reaction Ru(tmm)* + O* → Ru* + CH2C(CH2)CH2O* on Ru(10-15), tmm: trimethylenemethane by harmonic transition-state theory on RPBE//rev-vdW-DF2 (remark: only an estimate, as no saddle converged) => lg(k_f/s⁻¹) at 200 °C, site-normalised, unit coverages -13.5, lg(k_f/s⁻¹) at 300 °C, site-normalised, unit coverages -8.9, lg(k_f/s⁻¹) at 400 °C, site-normalised, unit coverages -5.7, log10 k_b (s⁻¹ per site, unit coverages) at 300 °C 2.0
CHCC(ads) → CH(ads) + C2(ads) on δ-Ni2Si(100) with Ni termination, axes b < a < c by r2SCAN+rVV10//rev-vdW-DF2 (remark: not checked against measurements) => ΔE of reaction with adsorbates at infinite separation 0.44 eV
HfO2 (Pca21), interstitial O, charge -1, spin 1/2, about C1 symmetry, nucleus: Hf with 8 O at 2.05 to 2.32 Å, 4.31 Å from the atom with the most spin by PBEsol on HSE06 geometries (remark: this charge is never the stable one; the electron may be partly the host's own; the isotropic part lacks core polarization) => ¹⁷⁷Hf Fermi contact hyperfine interaction 8.46 MHz, ¹⁷⁷Hf anisotropic hyperfine parameter b (A∥ = a + 2b) 4.14 MHz
amorphous In-Ga-Zn oxide (In:Ga:Zn = 1:3:2), O atom (bonded to 1 In and 2 Ga; 2.95 Å from the defect) at an O vacancy holding one H (charge -1; as H on metal; the missing O was bonded to 3 Ga and 1 Zn; nearest metals Ga at 2.0 Å, Ga at 2.2 Å, Ga at 2.4 Å, Zn at 2.4 Å and Ga at 3.0 Å) by r2SCAN (remark: not checked against measurements; a learned potential made the glass; it may ionize in a larger cell; metals trap two of the electrons, and in HSE06 such forms are almost never as stable as charge +1; includes a lasting rearrangement of the glass; without the cell's charged background, about 0.2 eV higher per unit of positive charge; with the core hole its sign may differ) => initial-state O 1s binding energy relative to the average for oxygen in the defect-free film 0.11 eV, initial-state O 1s core-level binding energy shift relative to the same atom in the defect-free structure -0.15 eV
the gas-phase reaction [Ga(SiH3)3]2 → 2 Ga(SiH3)3 by ωB97M(2)//PBE0-D3(BJ) (remark: not checked against measurements) => enthalpy of dissociation at 298 K 91.8 kJ mol⁻¹
outward diffusion of O at the Al/Sc-terminated Al3Sc(111) surface, the most weakly bound atom of an adsorbed layer of 4.6 O atoms/nm² (4 per cell), with the others left on the surface, from its most stable site 2.15 to 4.3 Å deep to that up to 2.15 Å deep by r2SCAN+rVV10 + harmonic transition-state theory on rescaled rev-vdW-DF2 geometries and vibrations (remark: not checked against measurements; a lower route may have been missed) => rate constant at 200 °C expressed as log₁₀(k/s⁻¹) 9.4, rate constant at 300 °C expressed as log₁₀(k/s⁻¹) 10.0, rate constant at 400 °C expressed as log₁₀(k/s⁻¹) 10.5
bare, unpassivated (110) RuAl, surface Al atom (bonded to 6 Ru and 4 Al, and to Ta of the adsorbate; 0.1 Å below the adsorbate-free surface's top heavy atom; one of 2 alike) beside intact adsorbed Ta(NMe2)5, areal coverage of 1.00 per square nanometer by PBEsol ΔSCF on r2SCAN+rVV10 geometries (remark: its lab check passed, but had no case like this; its calibration, in a metal, may not carry over; at best metastable, as a reacted form is lower) => Al 2p3/2 core-level binding energy relative to E_F (calibrated against one experimental peak) 71.79 eV
a-SiO2 with a surface OH coverage of 4.1 per nm², reaction [C7H17NO2Si]H* + HfCl4 → [C7H17NO2Si]HfCl3* + HCl at a full inhibitor layer of (3-aminopropyl)triethoxysilane (bound by APTES + H* → SiC7H18NO2* + C2H6O; 1.4 per nm²), slab cell with a surface area of 1.45 nm² by HSE06-D3(BJ)//r2SCAN+rVV10 (remark: not checked against measurements; one patch of a glass that a learned potential made; the slab has a lower form) => reaction energy to the fully separated products, referenced to the separated reactants 0.62 eV
pseudomorphic W on Zr(0001) by rev-vdW-DF2 (remark: the same calculation in r2SCAN+rVV10 missed its lab check on wetting) => ΔE per atom for adding monolayer 1 from unstrained bulk metal (< 0 for wetting) 1.62 eV, energy change per atom on transferring metal from its unstrained bulk to monolayer 2 0.22 eV, energy change per atom on transferring metal from its unstrained bulk to monolayer 3 1.00 eV, Δγ = (E_ML/sub − E_sub − N E_bulk)/A 2.91 J/m^2, mean adatom binding energy in the first ML, gas-phase atom reference (positive = bound) 7.11 eV, energy change per atom on swapping the first monolayer with the substrate's outermost layer -0.98 eV
the reaction CHC(CH)N* → CHCCH* + N* on Mo(111) by rev-vdW-DF2 (remark: not checked against measurements) => ΔE of reaction with adsorbates at infinite separation -0.63 eV
pristine (-111) facet of m-ZrO2, C atom (in C5HF6O2; bonded to O and 2 C; one of 2 alike) of reacted hexafluoroacetylacetone (enol) (split into C5HF6O2 (on Zr) and H (on O)), areal coverage of 0.75 per square nanometer by r2SCAN ΔSCF on r2SCAN+rVV10 geometries (remark: its lab check passed, but had no case like this; other products may be lower; less sure, as electrons probably drifted into a level that the hole pulls down) => carbon 1s ionisation energy referred to the adsorbate-free surface's vacuum level after calibration against a single measured line 292.93 eV
gaseous GaF3(NCMe), name: (acetonitrile)trifluorogallium by ωB97X-D3(BJ) => center–ligand internuclear distance R(Ga–F) 1.756 angstrom, r(Ga-N) 2.057 angstrom, F–Ga–F interatomic angle 117 degrees, smallest F–Ga–N valence angle 100 degrees, largest ∠F–Ga–N 101 degrees